Computed values

Compound; Case; Method; Remark; Decimal logarithm of the gas-phase pressure in bar at 25 °C; Decimal logarithm of the gas-phase pressure in bar at 100 °C; Decimal logarithm of the gas-phase pressure in bar at 400 °C
one additional N atom incorporated in an amorphous Ti37Al27C36 matrix; gas-phase N2 in equilibrium with the half-filled most stable site, ideal-gas approximation, mean over simulation cells; r²SCAN; "not checked against measurements; the glass itself settled at a site, which makes this unsure; a cell of the glass isn't fully settled; a most stable site has a host atom moved to another place, and a lower one may have been missed; a learned potential made the glass"; -73.1; -56.6; -27.4